{"compound": "Mg2 O4 Zr1", "space_group": "C2/m, monoclinic", "system": "neutral Mg vacancy (V_Mg), cell size N_atoms = 42", "method": "TASK", "calculated widest gap in the density of states around E_F [eV]": 4.619, "calculated gap between the highest occupied and lowest unoccupied levels [eV]": 0.663}